Within r2SCAN on r2SCAN+rVV10 geometries, a Ru atom (in C10H9Ru; bonded to 10 C, and to Pt of the surface) of the adsorbed product of the step RuCp2 → C10H9Ru* + H* (RuCp2 dissociates at a C-H bond of a ring) on Pt(111), with a quarter layer of O in fcc hollows (2×2) (coverage 0.94 per nm²) (remark: the program warned about the relaxation's electronic state; the product may have lower forms) is found to have a Bader charge of Ru (ground state) of 0.66 e, a Bader charge of Ru (with the core hole, counting its charge) of 0.38 e and an adsorbate's gain of Bader electrons with the core hole (which overstates the charge transfer) of 0.84.